According to r2SCAN+rVV10, rhombohedral Al2 B2 N3 Sb1 in No. 160 has a theoretical band gap Eg of 0.0 eV. According to HSE06, tetragonal silicon disulfide has a theoretical band gap Eg of 4.3 eV.